| Crystal | Case | Functional | Remark | Calculated E_gap (thin slab, incl. surface states, before reaction) [eV] | Energy of the highest occupied state of the initial slab, referenced to vacuum [eV] | E_LUMO − E_vac of the slab before reaction [eV] |
|---|---|---|---|---|---|---|
| Ge(111), with one H on each top Ge atom | etch step (*Ge)2GeH2 + H(g) → (*Ge)GeH3 + *Ge• (H• breaking the Ge-Ge back bond; once the site has reacted with 1 H2), 1.25 nm² cell | HSE06-D3(BJ)//r2SCAN+rVV10 | its k-points omit Γ, so the gap may be too wide | 1.88 | -4.91 | -3.03 |